Simulation summary

HSE gives Te_S defect in a free-standing 1T-SnS2 monolayer (remark: a lower bound, as the guest's own compounds aren't counted; not checked against measurements) a formation energy when neutral (Sn-rich, with Te from solid Te) of 0.02 eV and a formation energy when neutral (S-rich, with Te from solid Te) of 0.70 eV. rev-vdW-DF2 predicts that Sb_Ge in free-standing puckered monolayer GeS (remark: not checked against measurements) has a formation energy when neutral (from solid Sb and diamond-structure Ge) of 1.13 eV. r2SCAN+rVV10 predicts that Ga_Mo point defect in suspended monolayer 2H-MoS2 (remark: not checked against measurements) has a formation energy when neutral (from solid Ga and bcc Mo) of 4.75 eV. rev-vdW-DF2 predicts that Zn_Sn defect in a free-standing 1T-SnSe2 monolayer (remark: not checked against measurements) has a formation energy when neutral (from hcp Zn and α-Sn) of 0.86 eV. rev-vdW-DF2 predicts that isolated Bi adatom on an unsupported 1T-ZrS2 monolayer (remark: not checked against measurements) has a formation energy when neutral (from solid Bi) of 1.72 eV. HSE predicts that Ag on Pd's site beside a vacancy of Se in free-standing monolayer PdSe2 (pentagonal) (remark: a hybrid suits the metal reservoir poorly; a lower bound, as the guest's own compounds aren't counted; not checked against measurements) has a formation energy when neutral (Se-rich, with Ag from fcc Ag) of 1.96 eV and a formation energy when neutral (Pd-rich, with Ag from fcc Ag) of 2.61 eV. HSE predicts that In on B's site beside a vacancy of N in free-standing monolayer h-BN (remark: depends on the cell's size; not checked against measurements) has a formation energy when neutral (from solid In, α-B and N2 gas) of 9.79 eV. rev-vdW-DF2 gives Hf_W point defect in suspended monolayer 2H-WSe2 (remark: a lower bound, as the guest's own compounds aren't counted; not checked against measurements) a formation energy when neutral (W-rich, with Hf from hcp Hf) of -0.73 eV and a formation energy when neutral (Se-rich, with Hf from hcp Hf) of -2.21 eV.